Simulation summary

formula, functional, remark, conduction offset (film less substrate) [eV], experiment
R-3m GeSb2Te4(0001) on P21/m V2O5(001), r2SCAN+rVV10 with HSE06 band edges, this method missed its lab check, -0.18, -
rhombohedral AlF3(01-12) on top of cubic InSb(110), r2SCAN+rVV10 with HSE06 band edges, this method missed its lab check, 2.66, -
orthorhombic Pb2OClF(010) on top of orthorhombic BiInO3(110), r2SCAN+rVV10 with HSE06 band edges, this method missed its lab check, -0.66, -
rhombohedral GeSb2Te4(0001) on top of tetragonal Bi2O2Se(103), r2SCAN+rVV10 with HSE06 band edges, this method missed its lab check, 0.05, -
P63/mmc InSe(0001) on Fm-3m PbS(111), r2SCAN+rVV10 with HSE06 band edges, this method missed its lab check, -0.36, -
Cmcm Ta3N5(110) on Cmc21 Bi2GeO5(100), r2SCAN+rVV10 with HSE06 band edges, this method missed its lab check, 0.37, -
β-BiF3(010) on top of tetragonal Ca4As2O(001), r2SCAN+rVV10 with HSE06 band edges, this method missed its lab check, -1.07, -
cubic Si(111) on top of sillenite-type Bi12GeO20(110), r2SCAN+rVV10 with HSE06 band edges, this method missed its lab check, -0.38, -
cubic Ge(100) on top of chalcopyrite MgGeP2(001), HSE06, this method missed its lab check, -0.12, -
β-BiF3(101) on top of rhombohedral Ba3W2O9(11-23), r2SCAN+rVV10 with HSE06 band edges, this method missed its lab check, -0.51, -
cubic Bi2Sn2O7(110) on top of cubic LaAlO3(110), r2SCAN+rVV10 with HSE06 band edges, -, -2.16, -
I-43d Bi4Si3O12(100) on P63mc BeO(11-20), r2SCAN+rVV10 with HSE06 band edges, this method missed its lab check, -4.53, -
R-3m GeSb2Te4(0001) on Cm ScAl3N4(010) [wurtzite (11-20)], r2SCAN+rVV10 with HSE06 band edges, this method missed its lab check, -3.48, -
I41/amd CaCrO4(101) on Pa-3 PtAs2(110), r2SCAN+rVV10 with HSE06 band edges, this method missed its lab check, 0.03, -
tetragonal Ba3TiS5(001) on top of tetragonal BiOF(001), r2SCAN+rVV10 with HSE06 band edges, this method missed its lab check, 0.47, -
rhombohedral TiNb3O6(11-20) on top of cubic PbTe(100), r2SCAN+rVV10 with HSE06 band edges, this method missed its lab check, 0.29, -
cubic PbS(100) on top of cubic Si(100), r2SCAN+rVV10 with HSE06 band edges, this method missed its lab check, -0.62, -
trigonal BiPO4(0001) on top of trigonal Ge2As2Te5(0001), r2SCAN+rVV10 with HSE06 band edges, this method missed its lab check, 1.67, -
tetragonal Bi2O2Te(112) on top of hexagonal InGaO3(0001), r2SCAN+rVV10 with HSE06 band edges, this method missed its lab check, 0.41, -
tetragonal AgInSe2(110) on top of orthorhombic PbCl2(101), r2SCAN+rVV10 with HSE06 band edges, this method missed its lab check, -0.92, -
chalcopyrite MgGeP2(001) on top of tetragonal AlGaAs2(001) [zincblende (100)], r2SCAN+rVV10 with HSE06 band edges, -, -0.11, -
"cubic CdS(100) on top of cubic InP(100), coincidence cell 2", HSE06, this method missed its lab check, 0.07, "the interface of CdS with InP: conduction band offset = 0.56 eV (in size, p-InP on N-CdS, C-V intercept)"
mullite-type Bi2Al4O9(010) on top of rhombohedral Bi2Te2S(0001), r2SCAN+rVV10 with HSE06 band edges, -, 2.68, -
tetragonal K2PdCl4(111) on top of tetragonal BiOBr(001), r2SCAN+rVV10 with HSE06 band edges, this method missed its lab check, 1.04, -